Calculations on Mg-doped Ir(100) (one substitutional Mg in the topmost layer) with rev-vdW-DF2 (remark: the real surface reconstructs, unlike this one) yield a Mg height above the topmost atoms of the clean surface of 0.43 Å, a Mg offset from the lattice site of 0.43 Å, a shortest Mg–Ir distance of 2.83 Å, a Bader charge of the magnesium atom of 1.45 e and a max. host atom displacement of 0.07 Å.
Calculations on a Zn atom (bonded to 4 O; 3.54 Å from the defect) at an O vacancy holding one H (charge +1; as H on metal; the missing O was bonded to 3 In; nearest metals In at 2.1 Å, In at 2.1 Å, In at 2.6 Å, In at 3.3 Å and Zn at 3.5 Å) in amorphous InGaZnO_x (In/Ga/Zn molar ratio 2/1/2) with DFT (r2SCAN) (remark: not checked against measurements; a learned potential made the glass; without the cell's charged background, about 0.2 eV higher per unit of positive charge; with the core hole its sign may differ) yield a Zn 1s XPS binding energy shift (initial-state approximation) referenced to the mean of all Zn sites in the defect-free film of 0.12 eV and a Zn 1s binding energy shift in the initial-state approximation, relative to the same atom without the defect of 0.03 eV.
With r²SCAN+rVV10//rev-vdW-DF2, we obtain for the reaction NH2* → NH* + H* on Si-terminated NbSi2(10-12) (remark: not checked against measurements; the surface itself rearranges) a reaction energy with each species adsorbed separately of -0.17 eV.
Calculations on the gas-phase reaction Zn(C2H5)(dmap) → Zn(C2H5)(CH3) + CH3N(CH3)CH2CHO (dmap: 1-dimethylamino-2-propoxide) with r²SCAN-D4//PBE0-D3(BJ) (remark: not checked against measurements) yield a molar reaction enthalpy at 298 K of 158.7 kJ/mol.
With vdW-DF2, we obtain for CO adsorbed on bare Pt(111) (coverage 0.94 per nm², intact) a shortest adsorbate–surface C–Pt distance of 2.17 Å.
With binary-encounter-Bethe (BEB) theory on Hartree-Fock orbitals with an ωB97M-V threshold, we obtain for gaseous WF6(NMe3) (name: hexafluoro(trimethylamine)tungsten) (remark: not checked against measurements; Hartree-Fock's electronic state may differ from DFT's) a k_ion (Maxwellian electrons, kBT = 2 eV) of 7.1e-17 m³/s, a k_ion (Maxwellian electrons, kBT = 3 eV) of 9.4e-16 m³/s, a k_ion (Maxwellian electrons, kBT = 5 eV) of 9.8e-15 m³/s and a k_ion (Maxwellian electrons, kBT = 10 eV) of 7.7e-14 m³/s.
With rev-vdW-DF2//r²SCAN+rVV10, we obtain for the etch step F2(g) → F (on the site's neighbour Ge) + F (on the site's neighbour Ge), with the surface's Ge-Ge parted (the first reaction of F2 near the Si-Ge back bond of (*Ge)(*GeH)(*Si)SiH) on Si0.5Ge0.5(100)-(2×1), with one H on each dimer atom (at a site with one Si that starts bonded to H at 1.49, Si at 2.36, Ge at 2.40 and Ge at 2.45 Å, 1.22 nm² cell) (remark: not checked against measurements; one random arrangement of the alloy) an E(product) − E(separated reactants) of -4.31 eV.
Calculations on an S atom (bonded to 2 H, and to Al of the surface; donating an H bond to O) of intact adsorbed H2S on bare amorphous Al2O3 (coverage 0.90 per nm²) with PBEsol ΔSCF on r²SCAN+rVV10 geometries (remark: its lab check passed, but had no case like this; one small patch, and a learned potential made the glass; at best metastable, as a reacted form is lower) yield a binding energy Eb of the sulfur 2p3/2 level with respect to the vacuum level of the surface without adsorbates (calibrated to one measured line) of 170.45 eV.
Calculations on an O atom (bonded to 2 In and 1 Zn; 3.52 Å from the defect) at an O vacancy (charge +2; the missing O was bonded to 1 In and 3 Zn; nearest metals Zn at 2.2 Å, In at 2.3 Å, Zn at 2.5 Å, Zn at 2.5 Å and Zn at 3.4 Å) in amorphous InGaZnO_x (In/Ga/Zn molar ratio 3/1/2) with DFT (r2SCAN) (remark: not checked against measurements; a learned potential made the glass; without the cell's charged background, about 0.2 eV higher per unit of positive charge; with the core hole its sign may differ) yield an O 1s XPS binding energy shift (initial-state approximation) referenced to the mean of all O sites in the defect-free film of 0.18 eV and an O 1s binding energy shift in the initial-state approximation, relative to the same atom without the defect of 0.06 eV.
With B2GP-PLYP-D3(BJ)//ωB97X-D3(BJ), we obtain for the gas-phase dissociative electron attachment e⁻ + AlH(NMe2)2 → Al(NMe2)2⁻ + H (remark: not checked against measurements) a thermochemical threshold at 0 K of 2.56 eV.
With HSE06 on r²SCAN geometries, we obtain for a Ga atom (bonded to 4 O; 3.14 Å from the defect) at an O vacancy (charge +2; the missing O was bonded to 2 Ga and 1 Zn; nearest metals Zn at 2.7 Å, Ga at 2.7 Å, Ga at 3.1 Å, Zn at 3.7 Å and Ga at 3.8 Å) in amorphous Ga-Zn-O with Ga:Zn = 1:1 (remark: such values missed their lab check; a learned potential made the glass) a ⁷¹Ga quadrupolar coupling constant C_Q of 13.2 MHz.
Calculations on an H atom (neighbours Ga at 1.68 Å (which has 4 O), Zn at 1.97 Å (2 O); nearest O at 2.55 and 2.59 Å) at an O vacancy holding one H (charge -1; as H on metal; the missing O was bonded to 1 In, 1 Ga and 1 Zn; nearest metals Zn at 1.5 Å, Ga at 1.9 Å, In at 2.2 Å, Zn at 2.7 Å and In at 3.1 Å) in a-InGaZnO4 at a low density of 5.24 g/cm³ with LAK on r²SCAN geometries (remark: such values missed their lab check, which had only other elements; a learned potential made the glass; metals trap two of the electrons, and in HSE06 such forms are almost never as stable as charge +1) yield a ²H QCC (C_Q) of 0.053 MHz and a η (EFG) of 0.22.
Calculations on the band of the bend of OH bonded to three Hf (mixed with the bend of OH bonded to two Hf; the higher in wavenumber of 2 such; one mode per cell) at the reacting site after the step O-H* + HfCl4 → O-HfCl3* + HCl on (001) facet of monoclinic HfO2 hydroxylated to 7.6 bridging OH sites per nm² (1.1 nm² cell) with DFT (PBEsol) (remark: such values missed their lab check in r2SCAN+rVV10; the product may have lower forms) yield a harmonic normal-mode frequency of 771 cm⁻¹.
With rev-vdW-DF2 on r²SCAN+rVV10 geometries, we obtain for one HCl molecule in a-SiO2 (at one cell's bottleneck, in a ring of 9 Si and 9 O atoms, centred 2.05 Å from the nearest atom of the undisturbed glass, closest contact H to O 1.70 Å) (remark: not checked against measurements; a learned potential made the glass) a percolation barrier for permeation through the glass, measured from the free gas of 1.35 eV and a diffusion barrier (highest point on the lowest-barrier path through the glass, relative to the lowest-energy site) of 1.81 eV.
Calculations on one K atom on free-standing monolayer 1H-TaS2 with two S vacancies, one in each face and as close as they can be with r²SCAN+rVV10 on rev-vdW-DF2 geometries (remark: this method missed its lab check; noisy, as this method makes the sheet falsely magnetic) yield a transition-state energy relative to the isolated atom, for passage through the sheet of 1.09 eV and a saddle-point energy for permeation through the sheet, relative to an adatom on the pristine sheet of 4.59 eV.
Calculations on HNMe2 adsorbed on bare bixbyite In2O3(111) (coverage 0.56 per nm², intact) with r²SCAN+rVV10 yield an adsorption-induced deformation energy of the surface of 0.15 eV, an adsorbate strain energy (distortion/interaction analysis) of 0.02 eV, an adsorbate-slab interaction energy, excluding deformation energies of -1.60 eV and a nonlocal correlation contribution to the adsorption energy (dispersion) of -0.32 eV.
With r²SCAN+rVV10, we obtain for a single Nb atom on unsupported graphene with a 5-7-7-5 Stone-Wales defect (where it lands) a Nb Bader charge of 1.60 e, a Hirshfeld magnetic moment of Nb of 0.43 μB, a net magnetic moment (spin) of 1 μB and a shortest Nb–C distance d_min of 2.01 Å.
Calculations on the reaction Si-Si + HF → Si-F + H-Si of one molecule with one Si-Si bond in Si52N56H16 supercell representing Si-rich amorphous SiN:H with 13 at% H (at one 2.34 Å bond picked as typical, with the attacked Si bonded to 3 N and 1 Si, and the leaving Si to 3 N and 1 Si at angles of 94°, 101° and 129° to the bond, before the molecule comes) with r²SCAN+rVV10 (remark: the glass is a bond-switching model) yield a Bader effective charge of the Si being attacked of 2.44 e and a q_Bader(leaving Si) of 2.29 e.
Calculations on an O atom (bonded to 2 In and 2 Zn; 3.57 Å from the defect) at interstitial H (charge +1; as a hydroxyl; nearest metals In at 2.5 Å, In at 2.7 Å, In at 2.7 Å, Zn at 2.8 Å and Zn at 3.0 Å) in amorphous In-Ga-Zn oxide (In:Ga:Zn = 5:1:6) with DFT (r2SCAN) (remark: such values missed their lab check; a learned potential made the glass; the sign means little, as η is near 1) yield a C_Q (e²qQ/h) of ¹⁷O of 2.72 MHz and a η (EFG) of 0.96.
With DD-RSH-CAM, we obtain for Co in an interstitial position (Co_i) in 3R-molybdenum disulphide (R3m, #160) (remark: a lower state may be missing; this method missed its lab check on levels) a zero-phonon transition energy for hole capture by the q = +1 defect of 0.92 eV, a reorganisation energy λ for hole capture by a centre of charge +1 of 0.06 eV, a vertical emission energy for radiative hole capture by the +1 state of 0.86 eV and an emission linewidth at room temperature for hole capture by the +1 charge state of 0.13 eV.
With r²SCAN+rVV10, we obtain for the reaction Ga(CH3)3(g) → Ga(CH3)2* + CH3* (dissociative adsorption; Ga(CH3)2 goes to the N rest atom and CH3 to the Ga adatom) at an adatom and the nearest rest atom (bare Ga and bare N) on clean GaN(000-1) with a 2×2 Ga-adatom reconstruction (1.05 nm² cell) (remark: not checked against measurements) a pre-reaction adsorption energy, negative when bound of -2.26 eV and an energy of the product relative to the separated reactants of -3.50 eV.
Calculations on hexagonal ZnO (P63mc) in which Ga substitutes for 2.08% of the Zn (dopant concentration 8.8×10²⁰ cm⁻³) (periodic array of neutral dopants, at the undoped r2SCAN lattice, no spin-orbit coupling) with DFT (r2SCAN) (remark: not checked against measurements) yield a cell volume times rms matrix element of the dopant potential between conduction states separated by 0.60 Å⁻¹ and lying 1.05 eV from the band edge of 39 eV Å³.
With hybrid DFT (HSE06), we obtain for Mg on Si's site in diamond cubic Si (Fd-3m) (charge +1, spin 3/2, about Td symmetry, nucleus: Si with 4 Si at 2.33 to 2.36 Å, 3.9 Å from the atom with the most spin, mean of 12 alike) (remark: the isotropic part lacks core polarization) a smallest-magnitude principal value of the ²⁹Si hyperfine tensor of -0.84 MHz, a median-magnitude eigenvalue of A(²⁹Si) of 2.60 MHz and a largest-magnitude principal component of A(²⁹Si) of 2.78 MHz.
Calculations on Nd-doped polar orthorhombic HfO2 (Pca2₁) with Nd on 12.5% of cation sites and charge-compensating vacancies on 3.12% of O sites (stress-free, one quasi-random Hf28Nd4O62 cell, single domain, axis 1 the long one and 3 along the polarization as counted from fluorite) with hybrid DFT (HSE06) (remark: not checked against measurements; the polar phase is strongly distorted) yield a piezoelectric constant e33 of -0.43 C/m2, a piezoelectric constant e31 of -0.57 C/m2, a piezoelectric constant e32 of -0.64 C/m2, a piezoelectric constant e15 of 0.11 C/m2 and a piezoelectric constant e24 of 0.61 C/m2.
With a mean-field microkinetic model on optB88-vdW//rev-vdW-DF2 (worse than guessing on published processes), we obtain for thermal ALD of Al3Ti on Al-terminated Al3Ti(110) from TiI4, then AlI3, then H2 (doses: 10 Pa for 2 s then 100 Pa for 10 s then 100 Pa for 10 s, with 5 s purges) (remark: this model missed its lab check; no growth of Al3Ti; that may be false, as this functional puts deposition too far uphill; the outcome rests on a by-product's vapour pressure, which is very unsure) a net Al growth per cycle at 200 °C of -0.036 atoms/nm² and a net Ti growth per cycle at 200 °C of -0.012 atoms/nm².
With B2GP-PLYP-D3(BJ)//ωB97X-D3(BJ), we obtain for the gas-phase dissociative ionization e⁻ + YH(NHMe)2 → Y(NHMe)2 + H⁺ + 2 e⁻ (remark: not checked against measurements) a thermochemical threshold at 0 K of 16.51 eV.
Calculations on the gas-phase dissociative electron attachment e⁻ + SiCpCl → SiCl⁻ + Cp with r²SCAN-D4//ωB97X-D3(BJ) (remark: not checked against measurements) yield a thermochemical threshold at 0 K of 1.70 eV.
Calculations on a freestanding 0.67-nm-thick (110)-oriented thin film of cubic rhodium metal (Fm-3m, #225) (5 atomic layers, with 9.8 Cl atoms/nm² adsorbed in an ordered layer on the top face, 300 K, current along [1-10]) with RPBE on rescaled r²SCAN geometries (remark: not checked against measurements; functionals differ widely on its moments; the adsorbed atoms are so close that they probably repel and overlap) yield a ballistic conductance per unit width G/W of 14.2 G₀/nm, a ballistic conductance per unit cross-sectional area of 1.62 ×10¹⁵ S/m², a ballistic conductance per area normalized to the bulk value of 0.717, a (σ/τ)/(σ/τ)_bulk at equal constant τ of 0.453, a ratio of majority-spin to total ballistic conductance of 52 % and a ballistic conductance relative to the clean film along the same crystal direction of 0.952.
Calculations on a free-standing (111) slab of cubic (Fm-3m) ZrO2 with 5 cation layers (at +1.5% biaxial strain, bare, held to its symmetry) with PBEsol on r²SCAN+rVV10 geometries (remark: not checked against measurements; keeps its phase only while its symmetry is held) yield an E_surf (mean of both faces, relative to the equally strained crystal) of 1.1 J/m^2, a total energy minus that of the strain-free bulk P21/c structure of 490.6 meV per cation and a magnitude of the vacuum-level step across the film of 0.00 eV.
Calculations on an ordered monolayer of the thiol C6H6S (R-SH → RS* + ½ H2, R = phenyl) on clean Ta(110) (3.72 molecules per nm², 2 per cell) with rev-vdW-DF2 (remark: not checked against measurements; a packing with broken molecules is lower, so the layer may not last) yield an energy of reaction per attached molecule starting from the unfunctionalised substrate and the gas (negative if downhill) of -3.19 eV and an energy change per unit area on reaction of the gas with the uncoated surface (negative if energy is released) of -11.9 eV/nm².
With DFT (r2SCAN), we obtain for polar orthorhombic (Pca21) HfO2 with Sc on 6.25% of the cation sites and Nb on 6.25% of the cation sites (stress-free, one quasi-random Hf28Sc2Nb2O64 cell) (remark: not checked against measurements) an a-axis lattice constant of 5.241 Å, a unit-cell edge b of 5.018 Å and a lattice constant c of 5.052 Å.
Calculations on Sb adatom on a free-standing 1H-WSe2 monolayer with a V_Se2 column vacancy (top and bottom Se of the same column missing) with RPBE on r²SCAN+rVV10 geometries (remark: not checked against measurements) yield an out-of-plane migration barrier through the layer from the landing site of 2.84 eV.